{"formula": "(110) surface of molybdenum with a 2×1 superstructure of oxygen in threefold hollows at half-monolayer coverage", "case": "C atom (bonded to 2 O and C) of intact adsorbed tBuCOOH, surface concentration Γ = 0.89 nm⁻²", "xc": "PBEsol ΔSCF on r²SCAN+rVV10 geometries", "remark": "its lab check passed, but had no case like this", "core-level C 1s binding energy (from the Fermi level, calibrated to one measured line) [eV]": 287.45}
{"formula": "gaseous W(OH)4⁻", "case": "doublet, anion of: tetrahydroxotungsten", "xc": "ωB97X-D3(BJ)", "zero-point energy [eV]": 1.438}
{"formula": "amorphous oxide with a metal composition of In:Ga:Zn = 5:1:3", "case": "O atom (bonded to 2 In and 2 Zn; 3.44 Å from the defect) at an O vacancy (charge 0; the missing O was bonded to 3 In and 1 Zn; nearest metals Zn at 1.6 Å, In at 2.0 Å, In at 2.2 Å, In at 2.4 Å and In at 3.6 Å)", "xc": "LAK on r²SCAN geometries", "remark": "such values missed their lab check; a learned potential made the glass; it may ionize in a larger cell", "quadrupole coupling C_Q of ¹⁷O [MHz]": 2.81}
{"formula": "reaction of SiH₂Cl₂ with SiHCl₃ to form SiHCl₂SiCl₃ and H₂ in the gas phase", "xc": "PBE0-D3(BJ)//ωB97X-D3(BJ)", "remark": "not checked against measurements", "reaction enthalpy at 298 K [kJ/mol]": 6.4}
{"formula": "reaction Si2Cl6* → 2 SiCl3* on Si-terminated NbSi2(10-12) precovered with 3.9 CH3O per nm²", "case": "slab cell with a surface area of 1.53 nm²", "xc": "harmonic transition-state theory on optB88-vdW//rev-vdW-DF2", "remark": "the same calculation in rev-vdW-DF2 missed its lab check on clean surfaces' barriers; the surface itself rearranges; the layer rearranges into a higher form than its reference, and a lower one may exist; only an estimate, as no saddle converged; may be too fast, as any rise to the separated fragments isn't counted", "log10 of the reaction probability per collision from the gas (300 °C, if the layer doesn't block it)": -3.3}
{"formula": "Al(Me-amd)I2 adsorbed on Al/Ni-terminated NiAl(110)", "case": "Me-amd: N,N'-dimethylacetamidinate", "xc": "optB88-vdW//rev-vdW-DF2", "remark": "the same calculation in rev-vdW-DF2 missed its lab check on binding energies; some starts fell apart, so it may be short-lived", "harmonic free energy of adsorption at 10 Pa (200 °C) [eV]": -0.15, "harmonic free energy of adsorption at 10 Pa (300 °C) [eV]": 0.19, "harmonic free energy of adsorption at 10 Pa (400 °C) [eV]": 0.53}
{"formula": "gas-phase DI process e⁻ + CHF₂OCH₃ → CHF₂O⁺ + CH₃ + 2e⁻ accompanied by isomerization of the fragment ion", "case": "parent molecule: difluoromethyl methyl ether", "xc": "PBE0-D3(BJ)//ωB97X-D3(BJ)", "thermochemical threshold energy at 0 K [eV]": 11.13}
{"formula": "OH-covered anatase TiO₂(001) with 4.7 nm⁻² on-top OH, after one-for-one Cl-for-OH exchange of 0.8 OH nm⁻²", "case": "reaction OH(surface) + 1/2 Cl2(g) → Cl(surface) + 1/2 O2(g) + 1/2 H2(g), 1.28 nm² slab cell", "xc": "RPBE//r²SCAN+rVV10", "remark": "not checked against measurements; a rebuilt layer, which a real surface needn't reach", "mean reaction energy (from zero up to this coverage) [eV]": 1.30}
{"formula": "fluorine-on-oxygen substitutional defect in Ga₂O₃ (amorphous)", "case": "charge state +1, F⁻ ion bound to Ga (1.92 Å) and Ga (1.95 Å)", "xc": "r2SCAN", "remark": "a learned potential made the glass", "highest harmonic wavenumber of the defect's atoms, with the host held [cm-1]": 461, "Bader charge of that F [e]": -0.79}
{"formula": "amorphous HfO₂ with 6.7×10¹⁴ F atoms/cm²", "case": "ligand transfer F* + SiCl4 → Cl* + SiFCl3, which hands Cl to a top Hf atom (originally bonded to 5 F and 1 O), 1.19 nm² slab cell", "xc": "HSE06-D3(BJ)//r²SCAN+rVV10", "remark": "not checked against measurements; one patch of a glass that a learned potential made; the surface is metastable, as it has a lower form", "adsorption energy before reaction (negative if bound) [eV]": -0.75, "reaction energy (from the separated reactants to the separated products) [eV]": -0.30, "reaction energy (from the separated reactants to the adsorbed products, before desorption) [eV]": -0.67, "desorption energy of the gaseous product [eV]": 0.37}
{"formula": "W((CH3)3CN)2 adsorbed on W(110)", "xc": "rev-vdW-DF2", "shortest bond from adsorbate W to surface W [Å]": 2.58, "shortest bond from adsorbate N to surface W [Å]": 1.99, "longest C-C bond length within the adsorbate [Å]": 1.54, "W-N bond length within the adsorbate [Å]": 2.00, "C-N bond length within the adsorbate [Å]": 1.47}
{"formula": "Hf9Ni11", "sg": "I4/m", "case": "r2SCAN structure", "xc": "HSE06 + Boltzmann transport with a constant relaxation time", "remark": "the same calculation in r2SCAN missed its lab check on Hall coefficients for a constant mean free path", "ordinary weak-field Hall coefficient at 295 K (negative if electron-like) (field along a) [×10⁻¹⁰ m³/C]": 3.14, "ordinary weak-field Hall coefficient at 295 K (negative if electron-like) (field along c) [×10⁻¹⁰ m³/C]": 11.9, "ordinary weak-field Hall coefficient at 295 K (negative if electron-like) (averaged over directions) [×10⁻¹⁰ m³/C]": 6.06}